DFT results

Crystal	Symmetry	System	Method	Result
(11-20) ordered CdS<sub>0.2</sub>Te<sub>0.8</sub> surface	#160	4.5 Å film	DFT-LDA	IP 5.7 eV
SrRuIr2Ga4	R-3m	Cu substituting for Ru, 1 in 4	r²SCAN+rVV10	substitution energy 0.5 eV